Calculated properties

Formula, Case, Theory, Remark, Result
antipolar o-phase of ZrO₂ with space group P 2_1/b 2_1/c 2_1/a (Pbca), "film constrained in plane to the (111) net of the polar phase, biaxially strained by +3%, in its own energetically favored orientation", HSE06 on r2SCAN+rVV10 geometries, not checked against measurements, calculated band gap 5.23 eV
monoclinic (P21/c) Hf0.5Zr0.5O2 with Ga on 12.5% of the cation sites and Ta on 12.5% of the cation sites, "stress-free, one quasi-random Hf12Zr12Ga4Ta4O64 cell", HSE06 on r2SCAN+rVV10 geometries, not checked against measurements, calculated band gap (counting any defect levels) 4.92 eV
"polar orthorhombic HfO₂ doped with 12.5% Ce (cation-site basis), dopant-ordered by filling adjacent cation planes perpendicular to the Pca2_1 c axis in turn", "free of stress, Hf₂₈Ce₄O₆₄ per cell, coherent 180° polarization switching through the tetragonal (t) phase", HSE06 on r2SCAN+rVV10 geometries, -, calculated band gap (at the transition state) 3.99 eV
polar orthorhombic (space group No. 29) Hf₀.₅Zr₀.₅O₂ co-substituted with Y (6.25% of cation sites) and Ce (3.12% of cation sites) plus compensating O-site vacancies (1.56% of O sites), "stress-free, single Zr₁₅Hf₁₄Y₂CeO₆₃ special quasirandom structure, lowest-barrier path found without constraints for polarization reversal in 32 formula units", HSE06 on r2SCAN+rVV10 geometries, -, calculated band gap (at the transition state) 3.67 eV
wurtzite AlN co-doped with Zn (8.33% of cation sites) and Ta (4.17% of cation sites), "unstressed, disorder represented by a single Al₄₂Zn₄Ta₂N₄₈ quasirandom cell", r2SCAN+rVV10, the same calculation in HSE06 missed its lab check, calculated band gap (counting any defect levels) 3.18 eV
5-layer stack of InSe in AbbA CaaC AbbA CaaC AbbA stacking, "bottom-up stacking notation, uppercase anions", rev-vdW-DF2 with spin-orbit coupling, not checked against measurements, calculated band gap 0.51 eV
"Sc:Hf₀.₅Zr₀.₅O₂ in the non-polar Pbcn phase, with Sc on 6.25% of cation sites and compensating V_O on 1.56% of O sites", "Hf₁₅Zr₁₅Sc₂O₆₃ SQS supercell, one configuration, matched to the polar phase's (001) plane at -3% biaxial strain, own lowest-energy orientation", HSE06 on r2SCAN+rVV10 geometries, not checked against measurements, calculated band gap (counting any defect levels) 5.25 eV
AbA/CaC/AcA/CaC polytype of 4-layer WS₂, "bottom-up stacking notation, uppercase anions", HSE06 on r2SCAN+rVV10 geometries, not checked against measurements, calculated band gap 1.74 eV
monoclinic (P21/c) Hf0.5Zr0.5O2 with Si on 6.25% of the cation sites, "clamped to the polar phase's (111) plane at +2% biaxial strain, in its own lowest orientation, one quasi-random Hf15Zr15Si2O64 cell", HSE06 on r2SCAN+rVV10 geometries, not checked against measurements, calculated band gap (counting any defect levels) 5.46 eV
"Ca/Hf co-substituted GaN in the layered hexagonal phase, kept flat, with cation-site fractions of 25% and 25%, respectively", "unstressed, disorder represented by a single Ga₂₄Ca₁₂Hf₁₂N₄₈ quasirandom cell", DFT (PBEsol), the same calculation in HSE06 missed its lab check, calculated band gap (counting any defect levels) 1.21 eV
"ZnO:Mg (16.7 cat%), layered hexagonal structure with the layers fixed flat", "epitaxially strained to the (0001) plane of the wurtzite phase at +1% biaxial strain, single Zn₄₀Mg₈O₄₈ SQS", DFT-LDA, the same calculation in HSE06 missed its lab check, calculated band gap (counting any defect levels) 1.52 eV
m-HfO₂ (space group P21/c) with substitutional Y at 12.5% and Ti at 6.25% of cation sites plus charge-compensating vacancies at 3.12% of O sites, "unstressed, disorder represented by a single Hf₂₆Y₄Ti₂O₆₂ quasirandom cell", HSE06 hybrid DFT, not checked against measurements, calculated band gap (counting any defect levels) 4.57 eV
"(Sc, Ta) co-doped monoclinic HfO₂ (P21/c) with 6.25% Sc and 6.25% Ta on the cation sites", "unstressed, disorder represented by a single Hf₂₈Sc₂Ta₂O₆₄ quasirandom cell", HSE06 on r2SCAN+rVV10 geometries, not checked against measurements, calculated band gap (counting any defect levels) 5.24 eV
"tetragonal (P42/nmc) phase of HfO₂ doped with Ba on 6.25% of cation sites, with 3.12% of the O sites vacant for charge compensation", "Hf₃₀Ba₂O₆₂ SQS supercell, one configuration, matched to the polar phase's (001) plane at 0% biaxial strain, own lowest-energy orientation", r2SCAN+rVV10, "not checked against measurements; the tetragonal cell is distorted, and is tetragonal only on average", calculated band gap (counting any defect levels) 4.69 eV
"P21/c Hf₀.₅Zr₀.₅O₂ with 6.25% of the cations replaced by Gd, charge-balanced by O vacancies at 1.56% site concentration", "Hf₁₅Zr₁₅Gd₂O₆₃ SQS supercell, one configuration, matched to the polar phase's (001) plane at -1% biaxial strain, own lowest-energy orientation", DFT (PBEsol), not checked against measurements; 4f levels left out, calculated band gap (counting any defect levels) 3.77 eV
"(In, Ta) co-doped monoclinic Hf₀.₅Zr₀.₅O₂ (P21/c) with 3.12% In and 3.12% Ta on the cation sites", "unstressed, disorder represented by a single Hf₁₅Zr₁₅InTaO₆₄ quasirandom cell", DFT (PBEsol), not checked against measurements, calculated band gap (counting any defect levels) 3.55 eV
"polar orthorhombic HfO₂ doped with 75% Zr (cation-site basis), dopant-ordered by filling adjacent cation planes perpendicular to the Pca2_1 c axis in turn", "σ = 0, Zr₂₄Hf₈O₆₄ supercell", HSE06 hybrid DFT, -, calculated band gap (counting any defect levels) 5.61 eV
w-AlN:Y with Y at 8.33% of cation sites, "(0001) film, εxx = εyy = -2%, single SQS cell (Al₄₄Y₄N₄₈)", r2SCAN+rVV10, the same calculation in HSE06 missed its lab check, calculated band gap (counting any defect levels) 4.31 eV
zinc blende Al0.75Sc0.25N with Zn on 6.25% of the cation sites and compensating vacancies on 2.08% of the N sites, "stress-free, one quasi-random Al33Sc12Zn3N47 cell", HSE06 on r2SCAN+rVV10 geometries, this method missed its lab check, calculated band gap (counting any defect levels) 1.54 eV
polar orthorhombic (Pca21) ZrO2 with Ti on 6.25% of the cation sites, "(001) film at -2% biaxial strain, one quasi-random Zr30Ti2O64 cell, uniform polarization reversal with the polar and spacer layers swapping roles", HSE06 on r2SCAN+rVV10 geometries, -, calculated band gap (at the transition state) 4.79 eV
w-AlN:In with In at 41.7% of cation sites, "unstressed, disorder represented by a single Al₂₈In₂₀N₄₈ quasirandom cell", r2SCAN meta-GGA, the same calculation in HSE06 missed its lab check, calculated band gap (counting any defect levels) 2.13 eV
"tetragonal (P42/nmc) phase of Hf₀.₅Zr₀.₅O₂ doped with Nd on 18.8% of cation sites, with 4.69% of the O sites vacant for charge compensation", "unstressed, disorder represented by a single Hf₁₃Zr₁₃Nd₆O₆₁ quasirandom cell", DFT (PBEsol), "not checked against measurements; the tetragonal cell is distorted, and is tetragonal only on average; nearer to cubic than to tetragonal; 4f levels left out", calculated band gap (counting any defect levels) 3.61 eV
wurtzite GaN with Gd on 33.3% of the cation sites, "stress-free, one quasi-random Ga32Gd16N48 cell", r2SCAN+rVV10, the same calculation in HSE06 missed its lab check; 4f levels left out, calculated band gap (counting any defect levels) 2.09 eV
wurtzite AlN with Nd on 16.7% of the cation sites, "stress-free, one quasi-random Al40Nd8N48 cell", HSE06 hybrid DFT, this method missed its lab check; 4f levels left out, calculated band gap (counting any defect levels) 4.09 eV